Simulation summary

| Formula | Space group | Case | Theory | log10 Cu self-diffusivity (or upper limit) in MD simulations with a DFT-corrected force field at T = 700 K and 2% Cu-site vacancy concentration [cm²/s] | Base-10 logarithm of the copper ion conductivity (or its upper limit) at 700 K with 2% vacancies on the copper sublattice from molecular dynamics using a DFT-corrected interatomic potential [S/cm] | Activation energy of copper self-diffusion with 2% vacancies on the copper sublattice from molecular dynamics with a DFT-corrected interatomic potential [eV] |
|---|---|---|---|---|---|---|
| ilmenite-type CuO3V | R-3 | element: Cu, temperature: 700, vacancies: 2 | PET-MAD corrected by r²SCAN, by classical dynamics | -6.77 | -1.76 | 0.34 |